Computed values

| formula | case | functional | remark | lower limit of log10 of the uptake rate on H-covered Co over that on SiO2 (150 °C) | lower limit of log10 of the uptake rate on H-covered Co over that on SiO2 (250 °C) | upper limit of log10 of the uptake rate on H-covered Co over that on SiO2 (150 °C) | upper limit of log10 of the uptake rate on H-covered Co over that on SiO2 (250 °C) |
|---|---|---|---|---|---|---|---|
| Co(0001), with a full layer of H in fcc hollows versus amorphous SiO2 with 4.1 OH per nm² | initial uptake of HfCl4 after the inhibitor (dimethylamino)trimethylsilane (100 Pa; a full layer wherever it stays), precursor partial pressure 10 Pa | transition-state theory on optB88-vdW//r2SCAN+rVV10 (no better than guessing on published processes) | r2SCAN+rVV10 missed its lab check on sticking probabilities; first steps on ideal surfaces, not a film's selectivity; one patch of a glass that a learned potential made; the limits are for a further step that takes 1 s or no time; the slab has a lower form; this approach missed its lab check on selectivity; uptake on H-covered Co may be too high; uptake on SiO2 may be too high | -10.3 | -10.6 | 1.5 | 1.3 |